At the r2SCAN ΔSCF level, P on Si's site next to a vacancy of O in ZrSiO4 in I41/amd (charge -3, atom: P with 1 O at 1.68 Å and 1 Zr at 2.40 Å, part of the defect) (remark: such values missed their lab check, which had only other elements) shows a P 2p XPS chemical shift vs. P on the Si site (q = +1) of -7.28 eV, a P 2p BE shift due to initial-state effects, relative to the P-on-Si defect at q = +1 of -5.81 eV and a final-state contribution to the P 2p core-level shift relative to P on the Si site in charge state +1 of -1.47 eV.